cubic lutetium oxide (100)/rhombohedral barium hexafluoronickelate(IV) (10-10) heterostructure / r2SCAN+rVV10 with HSE06 band edges / VBO (Lu<sub>2</sub>O<sub>3</sub> relative to BaNiF<sub>6</sub>): 2.58 eV / CBO (Lu<sub>2</sub>O<sub>3</sub> relative to BaNiF<sub>6</sub>): 4.31 eV
bilayer with MoSeTe on top of tungsten disulfide / HSE06 with r2SCAN's spin-orbit shift / theoretical band gap E<sub>g</sub> of WS<sub>2</sub>: 2.04 eV / theoretical band gap E<sub>g</sub> of MoSeTe: 1.59 eV
molybdenum (110)–monolayer α-In<sub>2</sub>Se<sub>3</sub> (tetrahedral indium down) interface / r2SCAN+rVV10 with HSE06 band edges (remark: the sheet didn't stay whole; this method failed a lab check: a barrier's change between two contacts, against spectra) / n-type Schottky barrier height: 0.662 eV / p-type Schottky barrier height: 0.876 eV
HfMn electrode on amorphous hafnium oxide / r2SCAN (remark: a learned potential made the glass) / Φ<sub>m</sub> of the separated electrode: 3.48 eV / unrelaxed interfacial separation energy per unit area: 3.63 J m-2
orthorhombic barium iodide (101)/monoclinic Ag<sub>2</sub>ZnSiO<sub>4</sub> (010) stack / r2SCAN+rVV10 / interfacial work of separation: 0.764 J m-2 / minimum interfacial distance: 2.63 Å / interface dipole: -0.199 eV
trigonal zirconium disulfide (0001)/rhombohedral zinc metatitanate (0001) stack / r2SCAN+rVV10 / interfacial work of separation: 0.415 J m-2 / minimum interfacial distance: 2.63 Å / interface dipole: -0.541 eV
chalcopyrite AlCuTe<sub>2</sub> / r2SCAN / lattice mismatch strain on Si(001) (best symmetry-preserving match): 9.9 % / minimum coincidence cell area A<sub>min</sub> on Si(001) (misfit ≤ 2%): 74 Å² / in-plane strain for the best simple symmetry-conserving match to the silicon (001) substrate: 9.89 % / epitaxial strain on Si(001) (best simple match): 9.9 %
indium (101)–monolayer palladium disulfide interface / r2SCAN+rVV10 / unrelaxed separation energy per unit area: 0.501 J m-2 / interfacial separation d<sub>int</sub>: 2.79 Å / contact work function: 3.94 eV / change in vacuum level upon adsorption of the 2D material: 0.475 eV
bilayer with zirconium disulfide on top of molybdenum ditelluride / r2SCAN+rVV10 with HSE06 band edges (remark: unreliable, as it has next to no gap; this method failed a lab check: barrier for holes) / VBO (MoTe<sub>2</sub> relative to ZrS<sub>2</sub>): 1.73 eV
Pm-3m RuAl(110) on Fm-3m K2S(111), fit 3 / r2SCAN+rVV10 / minimum interfacial distance: 2.30 Å / interface dipole: 2.48 eV
P63/mmc WS2(0001) on P42/mnm SnO2(100), fit 2 / r2SCAN+rVV10 with HSE06 band edges / VBO (WS<sub>2</sub> relative to SnO<sub>2</sub>): 3.09 eV / CBO (WS<sub>2</sub> relative to SnO<sub>2</sub>): 1.74 eV
P63/mmc Mg(0001) on R-3m NaScO2(0001) / r2SCAN+rVV10 (remark: this method failed a lab check: work of separation) / interfacial work of separation: 0.299 J m-2
Ta<sub>3</sub>Ru electrode on amorphous hafnium oxide / r2SCAN (remark: a learned potential made the glass; this method failed a lab check: effective work function on HfO₂) / metal gate effective work function: 3.83 eV
fcc silver (100)/tetragonal zirconia (001) / r2SCAN+rVV10 with HSE06 band edges (remark: this method failed a lab check: a barrier's change between two metals on one substrate) / n-type Schottky barrier height: 0.989 eV / p-type Schottky barrier height: 4.70 eV
trigonal MgBe<sub>2</sub>N<sub>2</sub> (0001)/rhombohedral magnesium titanate (0001) stack / r2SCAN+rVV10 / interfacial work of separation: 1.46 J m-2 / minimum interfacial distance: 2.01 Å / interface dipole: 2.25 eV
Fm-3m Ni(100) on I4/mcm W2B(001) / r2SCAN+rVV10 / interfacial work of separation: 6.51 J m-2 / minimum interfacial distance: 2.10 Å / contact potential difference Φ(Ni) − Φ(W<sub>2</sub>B): -0.0796 eV
hexagonal yttrium diboride (10-11)/tetragonal Na<sub>2</sub>HgO<sub>2</sub> (001) stack, fit 2 / r2SCAN+rVV10 / minimum interfacial distance: 1.44 Å / interface dipole: 0.947 eV
rhombohedral RbNdO<sub>2</sub> (10-14)/tetragonal copper gallium sulfide (110) heterostructure / r2SCAN+rVV10 with HSE06 band edges (remark: 4f levels left out) / VBO (RbNdO<sub>2</sub> relative to CuGaS<sub>2</sub>): -0.636 eV / CBO (RbNdO<sub>2</sub> relative to CuGaS<sub>2</sub>): 1.97 eV
rhombohedral copper aluminum oxide (11-20)/titanium dioxide (100) (P4<sub>2</sub>/mnm) stack / r2SCAN+rVV10 / interfacial work of separation: 1.35 J m-2 / minimum interfacial distance: 1.74 Å / interface dipole: -1.22 eV
hexagonal zirconium (0001)/mullite-type Bi<sub>2</sub>Al<sub>4</sub>O<sub>9</sub> (100) stack / r2SCAN+rVV10 (remark: this method failed a lab check: work of separation) / interfacial work of separation: 3.55 J m-2
I4/mmm MoSi2(110) on I41/a SrZnF4(001), fit 2 / r2SCAN+rVV10 / minimum interfacial distance: 1.89 Å / interface dipole: 0.421 eV
rhombohedral gallium oxide (01-12)/tetragonal barium triselenide (001) stack, fit 2 / r2SCAN+rVV10 / interfacial work of separation: 0.591 J m-2 / minimum interfacial distance: 2.50 Å / interface dipole: -0.352 eV
trigonal neodymium oxyselenide (01-11)/rhombohedral Ba<sub>3</sub>Nb<sub>2</sub>O<sub>8</sub> (01-12) stack / r2SCAN+rVV10 / interfacial work of separation: 0.782 J m-2 / minimum interfacial distance: 2.39 Å / interface dipole: 1.00 eV
cubic potassium selenide (111)/rhombohedral In<sub>6</sub>WO<sub>12</sub> (0001) stack / r2SCAN+rVV10 / interfacial work of separation: 0.493 J m-2 / minimum interfacial distance: 2.67 Å / interface dipole: -2.24 eV
orthorhombic cobalt monoboride (001)/orthorhombic yttrium orthoaluminate (110) stack / r2SCAN+rVV10 / minimum interfacial distance: 1.44 Å / interface dipole: 1.74 eV
cubic zinc selenide (110)/half-Heusler HoNiSb (110) stack / r2SCAN+rVV10 / interfacial work of separation: 1.03 J m-2 / minimum interfacial distance: 2.31 Å / interface dipole: 1.12 eV
hexagonal hafnium (10-10)/orthorhombic magnesium germanium nitride (100) / r2SCAN+rVV10 with HSE06 band edges (remark: this method failed a lab check: a barrier's change between two metals on one substrate) / n-type Schottky barrier height: 1.51 eV / p-type Schottky barrier height: 2.65 eV
CaZrSb [P4/nmm], partner: MgO(001), face: (0 0 1) / r2SCAN / work of adhesion to the (001) face of MgO calculated with the r²SCAN meta-GGA: 0.32 J m-2
orthorhombic scandium monosilicide (010)/tetragonal zinc tin arsenide (110) stack / r2SCAN+rVV10 (remark: this method failed a lab check: work of separation) / interfacial work of separation: 1.42 J m-2
orthorhombic RuGa<sub>2</sub> (001)/rhombohedral alumina (0001) stack / r2SCAN+rVV10 / interfacial work of separation: 1.48 J m-2 / minimum interfacial distance: 2.48 Å / interface dipole: 0.570 eV
P-3m1 Pr2O2S(0001) on P63/mmc MoTe2(0001) / r2SCAN+rVV10 / interfacial work of separation: 0.376 J m-2 / minimum interfacial distance: 3.16 Å / interface dipole: -0.0918 eV
yttrium arsenide/InGaAs<sub>2</sub> (001) metal-semiconductor junction / r2SCAN / interfacial energy: 1.02 J m-2